Computed values

formula  space group  system  theory  remark  result
EuFe2Si2  I4/mmm  Ru substituting for Fe, 1 in 10  DFT (PBEsol)  doubtful  unit-cell edge length a 3.947 Å; unit-cell parameter c 9.782 Å; doped-site bond distance d_avg, averaged over the 4 nearest neighbours 2.325 Å; volume change per atom 1.279 %
tetragonal MnGaGe  P4/nmm  In-for-Ga substitution, 1/8 substitution  r2SCAN meta-GGA  -  unit-cell edge length a 4.075 Å; unit-cell parameter c 5.937 Å; doped-site bond distance d_avg, averaged over the 9 nearest neighbours 2.830 Å; volume change per atom 2.704 %